{"formula": "In₅N₂P₂Sb", "sg": "#160", "xc": "HSE06", "E_form [eV per atom]": 0.12}
{"formula": "HfTi₄ZrN₆", "sg": "#156", "xc": "optPBE-vdW", "E_form [eV per atom]": -1.84}
{"formula": "PbGe₅C₂", "sg": "#25", "xc": "HSE06", "E_form [eV per atom]": 0.58}
{"formula": "NbTa₂C₃", "sg": "#129", "xc": "PET-OMat-S (machine-learned potential)", "E_form [eV per atom]": -0.60}
{"formula": "Zn₂Pd₄YCa", "sg": "#187", "xc": "TM", "E_form [eV per atom]": -0.61}
{"formula": "CuMgCsSe₂", "sg": "#67", "xc": "r2SCAN", "E_form [eV per atom]": -1.12}
{"formula": "PtTa₇", "sg": "#139", "xc": "PBEsol", "E_form [eV per atom]": -0.20}
{"formula": "Ge4SF6", "sg": "R3", "xc": "LDA", "E_form [eV per atom]": -1.81}
{"formula": "Rh₂BaSb₂", "sg": "#139", "xc": "SevenNet-l3i5 (machine-learned potential)", "remark": "doubtful: it relaxed to a cell whose proportions differ from the given one's by over 8%", "E_form [eV per atom]": -0.73}
{"formula": "AuRhS2", "sg": "R-3m", "xc": "r2SCAN", "E_form [eV per atom]": -0.52}
{"formula": "LaAgSb", "sg": "I41md", "xc": "r2SCAN", "E_form [eV per atom]": -0.84}
{"formula": "Rh₉WCr₂", "sg": "#164", "xc": "WC", "remark": "doubtful: it includes the strain energy of another functional's geometry", "E_form [eV per atom]": -0.17}
{"formula": "PtRh", "sg": "#166", "xc": "OFR2", "E_form [eV per atom]": 0.00}
{"formula": "AgYGe₂S₄", "sg": "#10", "xc": "PET-OMat-S (machine-learned potential)", "E_form [eV per atom]": -0.72}
{"formula": "Ti3S4Te2", "sg": "P3m1", "xc": "r2SCAN+D3(BJ)", "E_form [eV per atom]": -1.34}
{"formula": "Si₂TeS₃", "sg": "#5", "xc": "PET-OMAD-S (machine-learned potential)", "E_form [eV per atom]": -0.47}
{"formula": "Na₂KP", "sg": "#225", "xc": "PET-OMat-S (machine-learned potential)", "E_form [eV per atom]": -0.27}
{"formula": "GaPd₂Y₃", "sg": "#123", "xc": "rVV10", "remark": "doubtful: it includes the strain energy of another functional's geometry", "E_form [eV per atom]": -0.79}
{"formula": "CuAg7Ge", "sg": "Imm2", "xc": "SevenNet-0 (machine-learned potential)", "E_form [eV per atom]": 0.06}
{"formula": "SrCaZn", "sg": "P4/nmm", "xc": "PBEsol", "E_form [eV per atom]": -0.08}
{"formula": "BaIn4Bi2", "sg": "C2/m", "xc": "r2SCAN", "E_form [eV per atom]": -0.30}
{"formula": "Ba₂LiNS", "sg": "#123", "xc": "r2SCAN+D3(BJ)", "E_form [eV per atom]": -1.29}
{"formula": "Na₂K₄AsSb", "sg": "#187", "xc": "HSE06", "E_form [eV per atom]": -0.46}
{"formula": "GaAgPt₂", "sg": "#139", "xc": "MS2", "remark": "doubtful: it includes the strain energy of another functional's geometry", "E_form [eV per atom]": -0.35}